{"compound": "AgCuLaY", "space_group": "F4̄3m, No. 216", "system": "(110)-oriented surface, 10.2-Å-thick slab", "method": "DFT (PBEsol)", "γ_surf [J m⁻²]": 0.9}
{"compound": "AsS₂Sb₃Sn₄Te₈", "space_group": "Cm, No. 8", "method": "GW (G₀W₀@PBE)", "computed VBM–CBM gap [eV]": 0.2}
{"compound": "stannite copper zinc germanium sulfide", "system": "substitutional indium on the zinc site (In(Zn)), 1 out of 5", "method": "DFT (LDA)", "remark": "doubtful: it includes the strain energy of another functional's geometry", "substitutional energy [eV]": 1.3}
{"compound": "Mn₇TiV₄Zr₄", "space_group": "I4mm, No. 107", "method": "DFT (PBEsol)", "density of states N(E) averaged over approximately EF ± 0.4 eV [states/eV per atom]": 0.998, "ΔH_mix relative to ZrTi₂V (P4/mmm) and ZrMn₂V (P4/mmm) [meV atom⁻¹]": 23.29}
{"compound": "Ba8Cu5AuZn2", "space_group": "Fmm2", "method": "DFT (PBEsol)", "average distance d_avg from Cu to the 2 nearest atoms [Å]": 2.566}
{"compound": "CuPd₃Pt₂", "space_group": "P4/mmm, No. 123", "method": "HISS", "computed VBM–CBM gap [eV]": 0.0}
{"compound": "Ag₃Au₈In₂", "space_group": "Cmmm, No. 65", "system": "neutral interstitial hydrogen (Hᵢ), 26-atom cell, chemical potentials of the pure elements", "method": "r²SCAN+D4+SOC", "remark": "doubtful: it includes the strain energy of another functional's geometry", "formation enthalpy [eV]": 0.5}
{"compound": "MgPb4S4Se", "space_group": "C2/m", "system": "(100) surface, 11.8 Å film", "method": "hybrid DFT (HSE06)", "computed VBM–CBM gap [eV]": 1.8}
{"compound": "CdO₅SiSn", "space_group": "C2/c, No. 15", "system": "substitutional gallium on the silicon site (Ga(Si)), 1 out of 4", "method": "hybrid DFT (HSE06)", "computed widest DOS gap near the Fermi level EF [eV]": 2.417, "computed HOMO-LUMO energy gap ΔEHL [eV]": 1.388, "total magnetic moment per cell [μ_B]": 1, "maximum spin magnetic moment on a single atom [μ_B]": 0.419}
{"compound": "CuGe₂La₂Pd", "space_group": "P6̄m2, No. 187", "system": "(112̄0)-oriented surface, 6.4-Å-thick slab", "method": "optB88-vdW", "E_vac − EF [eV]": 3.4}
{"compound": "Au₄Ga₃Y₂Zn", "space_group": "P4̄m2, No. 115", "system": "neutral gallium vacancy defect (Vac(Ga)) (5-fold site), periodic cell with 30 atoms", "method": "r²SCAN+rVV10+SOC", "density of states N(E) averaged over approximately EF ± 0.4 eV [states/eV per atom]": 0.462}
{"compound": "Cu₂HfSe₃", "space_group": "P2₁/m, No. 11", "system": "free-standing 2D crystal, number of layers: 2", "method": "vdW-DF-C09", "hole conductivity effective mass (directional harmonic mean) [m_0]": 0.468}
{"compound": "HfO₇Si₂V", "space_group": "C2, No. 5", "system": "substitutional nitrogen on the oxygen site (N(O)) (site 1 of 4), 1 out of 21", "method": "HISS", "computed widest DOS gap near the Fermi level EF [eV]": 2.834, "computed HOMO-LUMO energy gap ΔEHL [eV]": 0.027, "total magnetic moment per cell [μ_B]": 8, "maximum spin magnetic moment on a single atom [μ_B]": 2.450}
{"compound": "MgAg2TeSe4", "space_group": "Imma", "system": "(110) surface, 5.6 Å film", "method": "BLYP", "remark": "doubtful: it includes the strain energy of another functional's geometry", "γ_surf [J m⁻²]": 0.0}
{"compound": "BaMgO2", "space_group": "Pnma", "system": "(001) surface, 12.0 Å film", "method": "DFT (r2SCAN)", "γ_surf [J m⁻²]": 0.9}
{"compound": "HfS2", "space_group": "R-3m", "system": "sheet, 2 layers", "method": "r²SCAN+D3(BJ)", "hole conductivity effective mass (directional harmonic mean) [m_0]": 0.270}